Calculated properties

Crystal & Theory & Remark & Result \\
\hline
Mg$_{3}$Nb$_{6}$O$_{11}$(0001) deposited on CrCl$_{3}$(0001) & r²SCAN+rVV10 & - & work of separation 1.29 J/m^2; shortest distance across the interface 2.50 angstrom; interface dipole potential -2.06 eV \\
Cu(111) deposited on GaSb(111)B, coincidence cell 3 & r²SCAN+rVV10 & this method failed a lab check: work of separation & work of separation 1.77 J/m^2 \\
BaMg$_{2}$Bi$_{2}$(10-11) deposited on SrMg$_{2}$Bi$_{2}$(10-11) & r²SCAN+rVV10 & - & work of separation 0.974 J/m^2; shortest distance across the interface 2.93 angstrom; interface dipole potential -0.190 eV \\
bilayer graphene & r²SCAN+rVV10 & this method failed a lab check: work of separation & work of separation 0.316 J/m^2 \\
P42/mnm TaO2(100) on P63mc GaN(11-20) & r²SCAN+rVV10 & this method failed a lab check: work of separation & work of separation 2.13 J/m^2 \\
AgCl(100) deposited on BaSrTi$_{2}$O$_{6}$(110) [perovskite (100)] & r²SCAN+rVV10 & - & work of separation 1.12 J/m^2; shortest distance across the interface 2.55 angstrom; interface dipole potential 0.268 eV \\
Mg(0001) deposited on TaSi$_{2}$(0001) & r²SCAN+rVV10 & - & work of separation 2.11 J/m^2; shortest distance across the interface 2.55 angstrom; Φ(Mg) − Φ(TaSi$_{2}$) -0.453 eV \\
BaTe(100) deposited on MgCN$_{2}$(01-12) & r²SCAN+rVV10 & - & work of separation 0.672 J/m^2; shortest distance across the interface 2.82 angstrom; interface dipole potential -0.164 eV \\
Li$_{2}$S(111) deposited on Ag$_{2}$BaSnS$_{4}$(010) & r²SCAN+rVV10 & - & work of separation 0.289 J/m^2; shortest distance across the interface 2.41 angstrom; interface dipole potential -0.399 eV \\
NiB(010) deposited on monoclinic Ga$_{2}$O$_{3}$(100) & r²SCAN+rVV10 & this method failed a lab check: work of separation & work of separation 1.17 J/m^2 \\
CaS(100) deposited on RbTmS$_{2}$(10-11), coincidence cell 2 & r²SCAN+rVV10 & - & work of separation 0.323 J/m^2; shortest distance across the interface 2.93 angstrom; interface dipole potential 1.41 eV \\
MgAu(100) deposited on TiN(100) & r²SCAN+rVV10 & - & work of separation 1.43 J/m^2; shortest distance across the interface 2.79 angstrom; Φ(MgAu) − Φ(TiN) 1.97 eV \\
tetragonal PbTiO$_{3}$(100) deposited on CsPbCl$_{3}$(100) & r²SCAN+rVV10 & - & work of separation 1.08 J/m^2; shortest distance across the interface 2.57 angstrom; interface dipole potential -0.263 eV \\
TlAgTe(001) deposited on rhombohedral Ga$_{2}$O$_{3}$(0001) & r²SCAN+rVV10 & - & work of separation 0.895 J/m^2; shortest distance across the interface 2.49 angstrom; interface dipole potential -0.903 eV \\
YGe(010) deposited on K$_{2}$Te(111), coincidence cell 2 & r²SCAN+rVV10 & this method failed a lab check: work of separation & work of separation 0.406 J/m^2 \\
Fe(110) deposited on Ge$_{3}$N$_{4}$(10-10) & r²SCAN+rVV10 & this method failed a lab check: work of separation & work of separation 2.83 J/m^2 \\
SrF$_{2}$(110) deposited on Rb$_{2}$TeCl$_{6}$(110), coincidence cell 2 & r²SCAN+rVV10 & - & work of separation 0.208 J/m^2; shortest distance across the interface 2.72 angstrom; interface dipole potential -0.868 eV \\
Bi(01-12) deposited on AlN(10-10) & r²SCAN+rVV10 & this method failed a lab check: work of separation & work of separation 0.847 J/m^2 \\
Fm-3m NaI(110) on R-3m RbLaO2(10-14) & r²SCAN+rVV10 & - & work of separation 0.309 J/m^2; shortest distance across the interface 2.25 angstrom; interface dipole potential 0.766 eV \\
Zr(0001) deposited on LuS(100) & r²SCAN+rVV10 & - & work of separation 2.23 J/m^2; shortest distance across the interface 2.62 angstrom; Φ(Zr) − Φ(LuS) 2.00 eV \\
TiO$_{2}$(100) [P4$_{2}$/mnm] deposited on SnSe(100) [Pnma] & r²SCAN+rVV10 & - & work of separation 0.297 J/m^2; shortest distance across the interface 2.76 angstrom; interface dipole potential 0.433 eV \\
Fm-3m CaO(100) on Pnma Ba3GeO(010) & r²SCAN+rVV10 & - & work of separation 0.600 J/m^2; shortest distance across the interface 2.29 angstrom; interface dipole potential -0.201 eV \\
SnF$_{4}$(001) deposited on KZnF$_{3}$(100) & r²SCAN+rVV10 & - & work of separation 0.347 J/m^2; shortest distance across the interface 2.22 angstrom; interface dipole potential -0.168 eV \\
P-3m1 SnS2(0001) on C2/m Zn2V2O7(021) & r²SCAN+rVV10 & - & work of separation 0.207 J/m^2; shortest distance across the interface 2.79 angstrom; interface dipole potential -0.167 eV \\